Simulation summary

Crystal	Symmetry	Case	Functional	Remark	Result
SiO<sub>2</sub>/4H-SiC (polar faces)	-	C atom (bonded to 3 Si at 1.88 to 1.90 Å and 1 P at 1.89 Å; bonded to the added P; 1.4 Å into the 4H-SiC from the interface at the Si face (0001) of 4H-SiC) at a Si dangling bond (backed by three C) with P in place of the Si (charge 0; 0.6 Å into the 4H-SiC from the interface at the Si face (0001) of 4H-SiC) in a stack	hybrid DFT (HSE06)	one small model of the interface	IAO atomic charge of carbon in the electronic ground state -0.99 e
gaseous CH2Br2	-	name: dibromomethane	G0W0@ωB97X-D3(BJ)//ωB97X-D3(BJ)	-	IE of occupied level 1, numbered from the top with degenerate levels merged 10.5 eV; IE of occupied level 2, numbered from the top with degenerate levels merged 10.8 eV; IE of occupied level 3, numbered from the top with degenerate levels merged 11.2 eV; IE of occupied level 4, numbered from the top with degenerate levels merged 14.1 eV; IE of occupied level 5, numbered from the top with degenerate levels merged 14.9 eV; IE of occupied level 6, numbered from the top with degenerate levels merged 16.6 eV
amorphous 1:3:6 indium-gallium-zinc oxide	-	O atom (bonded to 1 Ga and 3 Zn; 3.96 Å from the defect) at interstitial H (charge -1; as H on metal; nearest metals Zn at 1.6 Å, Zn at 1.8 Å, Zn at 2.6 Å, Ga at 2.9 Å and Ga at 3.4 Å)	LAK on r2SCAN geometries	such values missed their lab check; a learned potential made the glass; usually not the lowest form at this charge; includes a lasting rearrangement of the glass	NQCC C_Q for ¹⁷O -2.66 MHz
a single Sn adatom on Pd(100)	-	-	r2SCAN+rVV10	this method missed its lab check on barriers; the slab's magnetism may be an artefact	E<sub>d</sub> (hopping, easiest direction) 0.921 eV; activation energy for adatom exchange with a surface atom 0.884 eV
the reaction SiH4* → SiH3* + H* on Mo(321) precovered with 5.4 Si per nm²	-	1.11 nm² cell	r2SCAN+rVV10//rev-vdW-DF2	the same calculation in rev-vdW-DF2 missed its lab check on clean surfaces' barriers; the clean surface's value is doubtful	ΔE<sub>TS</sub> relative to the clean surface (gas-phase reference for both) 0.78 eV
monoclinic gallia	-	Fe–Ge defect pair (Fe<sub>Ga</sub>–Ge<sub>Ga</sub>), charge 0, spin 2, on the Ga site with 4 O at a mean 1.84 Å and the Ga site with 6 O at a mean 2.00 Å, about C1 symmetry, nucleus: O with 1 Ge at 1.73 Å, 1 Ga at 1.97 Å and 1 Fe at 2.13 Å, 2.13 Å from the atom with the most spin	hybrid DFT (HSE06)	-	net p-electron spin within the atom's projector augmented-wave sphere 0.022 electrons
fluorinated wurtzite ZnO(10-10) slab, 11.9 F per nm²	-	C atom (bonded to H and 2 C) of intact adsorbed hexafluoroacetylacetone (enol), coverage 0.75 per nm²	r2SCAN ΔSCF on r2SCAN+rVV10 geometries	not checked against measurements; the surface is metastable, as it has a lower form; at best metastable, as a reacted form is lower; a bond of the surface opens; less sure, as electrons probably drifted into a level that the hole pulls down	C 1s binding energy shift vs. C bound to H and 2 C in gaseous hexafluoroacetylacetone 0.16 eV; final-state (screening) part of the C 1s shift (relative to C bonded to H and 2 C in gaseous Hhfac) -1.01 eV
(010)-oriented 180° domain boundary in polar orthorhombic Hf<sub>0.833</sub>Y<sub>0.083</sub>Nb<sub>0.083</sub>O<sub>2</sub>, space group Pca2_1	-	with the tetragonal pattern kept and the polar layers in register, one random arrangement of 216 sites	r2SCAN+rVV10	-	cell length a (monodomain) 5.245 Å; lattice constant b (of a single domain) 5.033 Å; unit-cell parameter c in the single-domain state 5.058 Å
bare m-HfO<sub>2</sub>(001) surface	-	ordered monolayer of the thiol C7H8S (R-SH → RS* + H*, R = benzyl, H* on a surface anion), 2.53 molecules per nm², 2 per cell	optB88-vdW on rev-vdW-DF2 geometries	this kind of calculation missed its lab check; such changes were mostly too negative; the surface may rebuild to a lower form; includes a rearrangement of the surface	work function shift ΔΦ on coating (vacuum-level step, excluding band bending) -0.60 eV
amorphous In-Ga-Zn oxide (In:Ga:Zn = 1:3:2)	-	Ga atom (neighbours O at 1.80, 1.81, 1.85 and 1.91 Å; nearest metal Ga at 2.85 Å; 2.44 Å from the defect) at interstitial H (charge +1; as a hydroxyl; nearest metals Ga at 2.4 Å, Ga at 2.5 Å, Ga at 2.5 Å, Zn at 2.6 Å and In at 3.1 Å)	LAK on r2SCAN geometries	such values missed their lab check; a learned potential made the glass	⁷¹Ga quadrupole coupling constant (C_Q) -22.7 MHz; quadrupolar asymmetry parameter η<sub>Q</sub> 0.79
MgZnO<sub>2</sub> in space group Pmc2₁ doped to 1.3×10²¹ cm⁻³ with Ga on the Zn sublattice (6.25% of sites)	-	ordered alloy, periodic array of neutral dopants, at the undoped r2SCAN lattice, no spin-orbit coupling	TASK on r2SCAN geometries	not checked against measurements	electron Fermi energy (E<sub>F</sub> − E<sub>c</sub>) from the unperturbed host band structure at the same carrier concentration 1.021 eV; density of states at E<sub>F</sub> with the host bands unperturbed and E<sub>F</sub> shifted to give the same electron concentration 2.3e+21 per eV per cm³
clean GaP(001)-2×4 with mixed dimers	-	reaction H2S(g) → SH* + H* (dissociative adsorption; SH goes to the Ga atom and H to the P atom) at the two atoms of one dimer (bare Ga and bare P), 2.36 nm² cell	r2SCAN+rVV10	-	length of the new sulfur–gallium bond in the reaction product 2.25 Å; length of the new hydrogen–phosphorus bond in the reaction product 1.41 Å
clean Co(0001)	-	band of the C-C stretch of CH bonded to two C (mixed with the bend of CH bonded to two C and Co; the 4th highest in wavenumber of 4 such; one mode per cell) at the reacting site after the step aniline → NHPh* + H* (aniline dissociates at a bond to H), 0.8 nm² cell	rev-vdW-DF2	such values missed their lab check in r2SCAN+rVV10; the product may have lower forms	harmonic frequency 914 cm⁻¹
zinc-blende boron monophosphide	F-43m, cubic	B-site Re	r2SCAN with HSE06 band edges	spin-orbit coupling matters here, and is left out; less sure for a partly filled d or f shell	(+/0) level relative to the valence band maximum 0.14 eV; (+/0) level's depth below the conduction band minimum 1.82 eV
Ru(10-10) slab, initially bare, with H surface coverage of 4.4 atoms per square nanometre	-	0.92 nm² cell	r2SCAN+rVV10	from a provisional projection; its electronic state is in doubt; r2SCAN+rVV10's magnetism here may be an artefact	mean ICOHP for H-Ru pairs where the added H binds to 2 Ru -2.16 eV; mean ICOBI per H–Ru bond, added H with 2 Ru neighbors 0.34
wurtzite GaN	P63mc	Be on Ga's site next to P on N's site, charge +1	DFT (r2SCAN)	-	Bader effective charge of an individual N atom at a distance of 1.5 Å from the defect center -1.73 e; 2-atom average of the N net atomic charge (Bader) at 2.2 Å from the defect center -1.78 e; Bader effective charge of an individual Ga atom at a distance of 2.8 Å from the defect center 1.48 e; 2-atom average of the Ga net atomic charge (Bader) at 3.0 Å from the defect center 1.44 e; 2-atom average of the Ga net atomic charge (Bader) at 3.1 Å from the defect center 1.60 e; Bader effective charge of an individual N atom at a distance of 3.2 Å from the defect center -1.60 e